Compound & Space group & System & Theory & Remark & Result \\
\hline
hexagonal NbWSe$_4$ & P$\bar{6}$m2, #187 & Cl-for-Se substitution (next to 3 W), 1 of 16 replaced & GFN1-xTB (tight binding) & - & D(E) averaged from about 0.4 eV below to about 0.4 eV above E$_F$ 0.497 states/eV per atom \\
trigonal TaWMo$_2$N$_4$ & P3m1, #156 & neutral Mo-on-Ta antisite defect, 32-atom supercell & DFT (PBEsol) & - & D(E) averaged from about 0.4 eV below to about 0.4 eV above E$_F$ 0.333 states/eV per atom \\
tetragonal TaSiAs & P4/nmm, #129 & Ge-for-Si substitution, 1-in-8 doping, with +1% equibiaxial strain parallel to (001) & r2SCAN meta-GGA & - & D(E) averaged from about 0.4 eV below to about 0.4 eV above E$_F$ 0.230 states/eV per atom \\
Ti2CuAl & Pmmm & - & DFT (PBE) & - & D(E) averaged from about 0.4 eV below to about 0.4 eV above E$_F$ 0.945 states/eV per atom \\
rhombohedral ScAl & R$\bar{3}$m, #166 & Fe-for-Al substitution, 1-in-16 doping, with +4.5% equibiaxial strain parallel to (111) & DFT (PBEsol) & - & D(E) averaged from about 0.4 eV below to about 0.4 eV above E$_F$ 0.591 states/eV per atom; electron spin polarization in an energy window around E$_F$ 5.19 %; cell spin magnetic moment 1.018 μ_B; highest spin magnetic moment among all atomic sites 1.775 μ_B \\
ZrTi2N3 & I4/mmm & Nb substituting for Ti, 1 in 10 & DFT-LDA & - & D(E) averaged from about 0.4 eV below to about 0.4 eV above E$_F$ 0.408 states/eV per atom \\
TiSe2 & - & Hf substituting for Ti in a sheet, 14.3% Hf & DFT (PBE) & doubtful & D(E) averaged from about 0.4 eV below to about 0.4 eV above E$_F$ 0.250 states/eV per atom \\
NbSnS2Se2 & P2/m & P substituting for S, 1 in 8 & optB88-vdW & - & D(E) averaged from about 0.4 eV below to about 0.4 eV above E$_F$ 0.331 states/eV per atom \\
tetragonal PtNi$_3$Si$_4$ & P4mm, #99 & - & WC & - & D(E) averaged from about 0.4 eV below to about 0.4 eV above E$_F$ 0.284 states/eV per atom \\
NbO$_2$ & - & neutral O vacancy in a sheet, in-plane strain ε$_{xx}$ = ε$_{yy}$ = +1%, 36 atoms per cell & DFT (PBEsol) & doubtful & D(E) averaged from about 0.4 eV below to about 0.4 eV above E$_F$ 0.363 states/eV per atom \\
monoclinic CoPtNi$_2$Si$_4$ & Pm, #6 & - & DFT (PBEsol) & - & D(E) averaged from about 0.4 eV below to about 0.4 eV above E$_F$ 0.290 states/eV per atom \\
rhombohedral Pt$_3$CuAl$_4$ & R3, #146 & Sn-for-Al substitution (next to 1 Cu and 6 Pt), dopant: Sn, 12.5% & DFT (PBE) & - & D(E) averaged from about 0.4 eV below to about 0.4 eV above E$_F$ 0.261 states/eV per atom \\
tetragonal Zr$_2$Ir & I4/mcm, #140 & Ag-for-Ir substitution, 1 of 8 replaced & DFT (PBEsol) & - & D(E) averaged from about 0.4 eV below to about 0.4 eV above E$_F$ 1.166 states/eV per atom \\
tetragonal NbCoNiSi$_2$ & I$\bar{4}$m2, #119 & - & DFT (PBE) & - & D(E) averaged from about 0.4 eV below to about 0.4 eV above E$_F$ 0.639 states/eV per atom; electron spin polarization in an energy window around E$_F$ 3.08 %; highest spin magnetic moment among all atomic sites 0.140 μ_B \\
orthorhombic SnWO$_5$ & Pmma, #51 & H-for-O substitution (site 1 of 5), dopant: H, 10% & DFT (PBEsol) & - & D(E) averaged from about 0.4 eV below to about 0.4 eV above E$_F$ 0.199 states/eV per atom \\
Si3CGe2 & Cm & neutral Ge interstitial, 36-atom cell & DFT (PBE) & - & D(E) averaged from about 0.4 eV below to about 0.4 eV above E$_F$ 0.104 states/eV per atom \\
hexagonal CaMg$_2$ & P6$_3$/mmc, #194 & - & DFT (PBE) & - & D(E) averaged from about 0.4 eV below to about 0.4 eV above E$_F$ 0.606 states/eV per atom \\
MoSi2C3 & P3m1 & neutral C-on-Mo antisite (site 1 of 2), 48-atom cell & DFT-LDA & - & D(E) averaged from about 0.4 eV below to about 0.4 eV above E$_F$ 0.253 states/eV per atom \\
hexagonal NbWS$_2$Se$_2$ & P$\bar{6}$m2, #187 & Mo-for-W substitution, 1 of 4 replaced & GFN1-xTB (tight binding) & - & D(E) averaged from about 0.4 eV below to about 0.4 eV above E$_F$ 0.573 states/eV per atom \\
orthorhombic Hf$_3$AlC & Cmcm, #63 & - & DFT (PBEsol) & - & D(E) averaged from about 0.4 eV below to about 0.4 eV above E$_F$ 0.569 states/eV per atom \\
tetragonal Fe$_3$O$_4$ & I4$_1$/amd, #141 & Co-for-Fe substitution (4-fold site), 1 of 12 replaced & DFT (PBEsol) & - & D(E) averaged from about 0.4 eV below to about 0.4 eV above E$_F$ 0.617 states/eV per atom; electron spin polarization in an energy window around E$_F$ -41.98 %; cell spin magnetic moment 16.26 μ_B; highest spin magnetic moment among all atomic sites 3.417 μ_B \\
hexagonal NbSSe & P$\bar{6}$m2, #187 & As-for-Se substitution, 1 of 8 replaced & PBE+D3(BJ) & doubtful & D(E) averaged from about 0.4 eV below to about 0.4 eV above E$_F$ 0.735 states/eV per atom \\
trigonal Ga$_3$AsSb$_2$ & P3m1, #156 & neutral Sb-on-As antisite defect, 24-atom supercell & DFT (PBEsol) & doubtful & D(E) averaged from about 0.4 eV below to about 0.4 eV above E$_F$ 0.044 states/eV per atom \\
monoclinic Ti$_2$CuAl$_3$ & Cm, #8 & Zn-for-Al substitution (next to 4 Al, 2 Cu and 6 Ti), dopant: Zn, 16.7% & r2SCAN meta-GGA & - & D(E) averaged from about 0.4 eV below to about 0.4 eV above E$_F$ 0.708 states/eV per atom \\